Computed values

Crystal  Space group  Case  Method  Remark  Result
monoclinic ordered In0.6Al0.4P0.8Sb0.2  Cm, No. 8  neutral V_In (site 3 of 3), 30-atom simulation cell  r2SCAN  doubtful  total magnetic moment per cell 1 μ_B
monoclinic Ti2PdNiSi4  Pm, No. 6  Zr_Ti (7-fold site), 1/8 substitution  PET-MAD-S 1.6 (machine-learned potential)  -  ΔE_sub -0.34 eV